Computed values

We ran r2SCAN+rVV10 on the (101) surface of TiBi2 (I4/mcm) (8.9 Å film) and found that its electron work function is 4.09 eV.
When the (100) surface of ScCo2BSi (I4mm) (7.2 Å film) is calculated with vdW-DF2, the electron work function is 4.13 eV.
We ran DFT (PBEsol) on a (100) thin film of GaScY (thickness: approx. 8 Å, indexing: ordered cell, substitution: Cd for outermost Ga) and found that its electron work function is 3.67 eV.
When the (10-10) surface of Ba2Pt3Zn6 (P-62m) (20.3 Å film) is calculated with r2SCAN meta-GGA, the electron work function is 2.77 eV.
When a (001)-oriented Ag7Cu2 surface (P-1) (12.0 Å thick layer) is calculated with DFT (PBEsol), the electron work function is 4.44 eV.
When a (001)-oriented Fe2Ir surface (Cmcm) (8.0 Å thick layer) is calculated with r2SCAN meta-GGA (remark: not the ground state; doubtful), the electron work function is 4.96 eV.
We ran DFT (PBEsol) on a (11-20)-oriented NiSi2Sr surface (R3m) (3.9 Å thick layer) and found that its electron work function is 3.58 eV.
When a (100)-oriented F2O2Rb surface (C2/m) (13.3 Å thick layer) is calculated with HSE06 hybrid DFT, the electron work function is 6.75 eV.